Within hybrid DFT (HSE06), Na3In2RhO6 (space group No. 12) is found to have a computed direct band gap of 3.37 eV and a computed band gap in the presence of spin-orbit coupling of 3.20 eV.

Sr2MgCu3Sn4 (space group No. 115) was studied in DFT (r2SCAN), where its minimum copper–tin bond distance d_min equals 2.59 Å, its minimum magnesium–tin bond distance d_min equals 2.79 Å and its minimum strontium–tin bond distance d_min equals 3.44 Å.

Within DFT (r2SCAN), BaMg2MnH8 (space group P42/mmc) is found to have a spacing between the uppermost valence band and the next one of like spin of 0.06 eV.

Within r²SCAN+rVV10 shifted to the HSE06 gap, antimony sulfide (space group No. 12) is found to have a zero-frequency electronic refractive index of 3.20, an ion-clamped dielectric constant of 10.2, an index of refraction at 589 nm of 3.79, a zero-frequency electronic birefringence Δn(0) of 0.597, a Δn at 589 nm of 0.960 and an optical absorption edge at 1 μm⁻¹ (direct transitions only) of 1.82 eV. As measured, Sb2S3 (Pnma) has a refractive index of 3.308 (at 1550 nm, crystalline state, ellipsometry). As measured, Sb2S3 (phase not stated) has an electronic permittivity of 7.2 (single crystal, in the basal plane, 90 K, far-infrared reflectivity). As measured, Sb2S3 (stibnite, Pnma) has a size of the birefringence of 0.61 (single crystal, at 610 nm, difference of two measured principal indices).

Within DFT (r2SCAN), Li3CuNp2S6 (space group No. 12) is found to have a hole effective mass along [101] of 3.1 m₀, a hole eff. mass (b direction) of 4.2 m₀ and a hole effective mass along [10−1] of 6.1 m₀.

Zr2Ir2Ga (space group Immm) was studied in DFT (r2SCAN), where its density of states at the Fermi level with spin-orbit coupling equals 0.72 per eV per atom.

Within r²SCAN+U, CoV3(PO4)6 (space group P1) is found to have an electron effective mass at 16° from the normal to the bc plane of 9.6 m₀, a m_e* at 21° from [011] of 10 m₀ and a m_e* at 16° from [11−1] of 11 m₀.

Sr2GeSe4 (space group No. 4) was studied in r²SCAN+rVV10, where its energy above the ground-state hull equals 7 meV/atom, its atomization energy per atom equals 4.19 eV atom⁻¹ and its D_calc equals 4.71 g/cm³. In experiments on Sr2GeSe4 (orthorhombic), the density is 4.66 g/cm³ (X-ray density from lattice parameters).

Within r²SCAN+rVV10 shifted to the HSE06 gap, Rb4BrClF2 (space group No. 74) is found to have an optical absorption edge at 1 μm⁻¹ (direct transitions only) of 5.97 eV, a computed offset of the absorption onset above the band gap of 0.21 eV, an optical absorption edge at 10 μm⁻¹ (direct transitions only) of 7.13 eV, a direct optical absorption coefficient α at λ = 589 nm of 0.00 per μm and a η_max of an ideal 0.5 μm thick solar cell (direct transitions only) of 0.0 %.

Ru4PtGa5 (space group No. 123) was studied in DFT (r2SCAN), where its n(Ga 4p) per atom summed over filled states equals 2.0 and its gallium 4p band centre (filled states only, Fermi level at zero) equals -4.28 eV.

Within DFT (r2SCAN), Sc2AuGe (space group No. 11) is found to have an optical absorption per unit volume of a small spherical particle in water between 400 and 700 nm of 17 μm²/μm³ and an optical absorption per unit volume of a small spherical particle in water between 700 and 1350 nm of 6.3 μm²/μm³.

Within DFT (r2SCAN), Fe5Co4 (space group No. 139) is found to have an absorptive part of the interband relative permittivity at 3 eV of 18 and an absorptive part of the interband relative permittivity at 5 eV of 5.0.

C11H11Cl2N3O3 (space group No. 2) was studied in hybrid DFT (HSE06), where its computed direct band gap equals 3.70 eV and its computed band gap in the presence of spin-orbit coupling equals 3.51 eV.

Within hybrid DFT (HSE06), CaMg2SbAs (space group No. 156) is found to have a computed band gap E_g of 1.56 eV.

HfNbCu2Sn4 (space group No. 99) was studied in DFT (r2SCAN), where its average imaginary part of the interband relative permittivity (800–2500 nm) equals 35.

Within r²SCAN+U, ZnMnGe2O6 (space group C2/c) is found to have a largest spin magnetic moment in an atom-centered sphere of 4.25 μB.